cubic SiC$_2$N$_4$(111) with a trigonal CaMg$_2$Bi$_2$(0001) overlayer
functional: r2SCAN+rVV10
shortest distance across: 2.12 Å

Si–Si$_{0.375}$Ge$_{0.59375}$Sn$_{0.03125}$ heterointerface (substrate: Si$_{0.875}$Ge$_{0.125}$(001))
functional: HSE06+SOC
electron barrier from the first layer into the second: 0.283 eV
hole barrier from the first layer into the second: -0.683 eV
calculated first layer's gap: 1.047 eV
calculated second layer's gap: 0.647 eV